Calculated properties

r2SCAN+rVV10 run on single K adatom on the Cu(100) surface finished: distance to the nearest Cu atom (at the easiest hop's saddle) = 2.98 Å, height above the clean surface's outermost atom (at the easiest hop's saddle) = 2.75 Å, Bader charge (at the easiest hop's saddle) = 0.84 e, magnitude of its Hirshfeld spin moment (at the easiest hop's saddle) = 0.00 μB